Al2O3 on GaN(0001), N atom (bonded to 1 N at 1.26 Å and 2 Ga at 2.02 to 2.08 Å; 1.6 Å from the defect's centre; 5.7 Å into the GaN from the interface at the N face (000-1) of GaN) at a Ga vacancy (charge +3; 4.2 Å into the GaN from the interface at the N face (000-1) of GaN) in a stack by PBEsol ΔSCF on HSE06 geometries (remark: atoms' shifts narrowly missed their lab check; one small model of the interface; the glass has partly ordered; atoms move off their sites) => core-hole screening term in the nitrogen 1s photoemission shift from the mean line inside the GaN before the defect is introduced -0.23 eV